Calculated properties

Ra2ZnN2 [I4/mmm] was studied in DFT-r2SCAN, where its Bader partial charge averaged over Ra sites equals 1.41 e, its Bader partial charge averaged over Zn sites equals 0.53 e and its Bader partial charge averaged over N sites equals -1.68 e.

Zn6Au4Sr [#187] was studied in DFT-r2SCAN, where its occupation n_5d per Au atom equals 9.8, its occupied Au 5d band centre relative to E_F equals -5.02 eV, its occupation n_3d per Zn atom equals 10 and its occupied Zn 3d band centre relative to E_F equals -7.57 eV.

Within r2SCAN+rVV10, SrAl [R-3m] is found to have an optical reflectivity R at 450 nm of 45 %, an optical reflectivity R at 550 nm of 53 %, an optical reflectivity R at 633 nm of 59 % and an optical reflectivity R at 650 nm of 59 %.

Zn2Ir3La3 [#63] was studied in DFT-r2SCAN, where its color coordinate L* equals 79, its a* equals -1, its yellowness (b*) equals 1 and its metric chroma C*_ab equals 2.

Within DFT-r2SCAN, disodium selenite [#14] is found to have an occupation n_4p per Se atom of 2.1, a centre of gravity of the occupied Se 4p states with respect to the top of the valence band of -4.65 eV, an occupation n_2p per O atom of 5.0 and a centre of gravity of the occupied O 2p states with respect to the top of the valence band of -2.35 eV.

Ba3Au3In8 [C2/m] was studied in DFT-r2SCAN, where its DOS at the Fermi level equals 0.47 per eV per atom.

Within DFT-HSE06, Mo2ErSbO9 [#15] (remark: 4f levels left out) is found to have a theoretical band gap E_g of 4.2 eV.

Mo3TlCs2F12 [#12] was studied in DFT-HSE06, where its theoretical band gap E_g equals 3.3 eV.

Ni3BaAs2 [#12] was studied in DFT-r2SCAN, where its elastic modulus c46 equals 0.9 GPa.

Within DFT-r2SCAN, MoRuP [Pnma] is found to have an absorptive part of the interband relative permittivity at 3 eV of 20 and an absorptive part of the interband relative permittivity at 5 eV of 13.

Within DFT-HSE06, ZnRbBrCl2 [#11] is found to have a theoretical band gap E_g of 5.6 eV.

Mn2Na4O5 [#70] was studied in r2SCAN+U, where its Bader partial charge averaged over Na sites equals 0.85 e, its Bader partial charge averaged over Mn sites equals 1.70 e and its Bader partial charge averaged over O sites equals -1.36 e.

Within DFT-HSE06, Th(HPO3)2 [P-3m1] is found to have a theoretical minimum direct band gap of 6.99 eV, a theoretical band gap with SOC of 6.99 eV and a theoretical direct gap E_g,dir with spin-orbit coupling included of 6.99 eV.

Sn2PtPdBa [#129] was studied in DFT-r2SCAN, where its DOS at the Fermi level equals 0.51 per eV per atom.

AmLa3Li2Sb2O12 [#1] was studied in DFT-r2SCAN, where its Bader partial charge averaged over Li sites equals 0.91 e, its Bader partial charge averaged over La sites equals 2.17 e, its Bader partial charge averaged over Am sites equals 2.12 e, its Bader partial charge averaged over Sb sites equals 3.00 e and its Bader partial charge averaged over O sites equals -1.37 e.

Within DFT-r2SCAN, InAuPtSr [#160] is found to have an absolute value of the nuclear quadrupole coupling constant of indium of 401 MHz and a highest NQR transition frequency for In of 66.9 MHz.

Ga9Sc2Y [#123] was studied in DFT-r2SCAN, where its shear modulus equals 41.3 GPa, its elastic modulus equals 106 GPa, its Poisson's ratio ν equals 0.28, its density equals 6.32 g/cc, its bulk modulus (K) equals 79.0 GPa and its elastic anisotropy (universal index) equals 0.04.

Cs4TeO5 [#79] was studied in r2SCAN shifted to the HSE06 gap, where its direct absorption onset at α = 1 μm⁻¹ equals 4.11 eV, its theoretical absorption onset relative to the band gap equals 0.63 eV, its direct absorption onset at α = 10 μm⁻¹ equals 4.65 eV, its absorption coefficient at 589 nm from direct transitions equals 0.00 per μm and its photovoltaic efficiency limit of a 0.5 μm film from direct optical transitions equals 0.1 %.

Within DFT-r2SCAN, In2ScLa [#123] is found to have an absorptive part of the interband relative permittivity at 0.5 eV of 24, an absorptive part of the interband relative permittivity at 0.75 eV of 44, an absorptive part of the interband relative permittivity at 1 eV of 40, an absorptive part of the interband relative permittivity at 1.25 eV of 33, an absorptive part of the interband relative permittivity at 1.5 eV of 27 and an absorptive part of the interband relative permittivity at 2 eV of 25.

Within DFT-r2SCAN, Cu4HfSc2Si4 [#71] is found to have a K_0 of 141 GPa.

anti-Ruddlesden-Popper Ca4Sb2O [#139] was studied in r2SCAN+rVV10, where its absolute value of the nuclear quadrupole coupling constant of oxygen equals 1.99 MHz and its highest NQR transition frequency for O equals 0.598 MHz.

Within r2SCAN shifted to the HSE06 gap, ordered CaZr0.5Ti0.5GeO5 [#2] is found to have a direct absorption onset at α = 1 μm⁻¹ of 5.16 eV, a theoretical absorption onset relative to the band gap of 0.23 eV, a direct absorption onset at α = 10 μm⁻¹ of 5.54 eV, an absorption coefficient at 589 nm from direct transitions of 0.00 per μm and a photovoltaic efficiency limit of a 0.5 μm film from direct optical transitions of 0.0 %.

VMn3Rh4 [Pmmm] was studied in DFT-r2SCAN, where its occupation n_3d per V atom equals 3.7, its occupied V 3d band centre relative to E_F equals -2.76 eV, its occupation n_3d per Mn atom equals 5.5, its occupied Mn 3d band centre relative to E_F equals -2.75 eV, its occupation n_4d per Rh atom equals 8.4 and its occupied Rh 4d band centre relative to E_F equals -2.93 eV.

InRb6P3 [#1] was studied in r2SCAN+rVV10, where its conduction-band effective mass at 4° from [1−10] equals 0.22 mₑ, its conduction-band effective mass at 3° from [110] equals 0.23 mₑ and its effective mass of electrons at an angle of 3° to the normal of the ab plane equals 0.35 mₑ.